Calculated properties

We ran MACE-MPA-0 (machine-learned potential) on tetragonal LaRhNiSi2 (space group No. 119) and found that its wavenumber of the lowest-lying optical phonon at the Brillouin zone centre (negative if imaginary) is 102.1 cm⁻¹.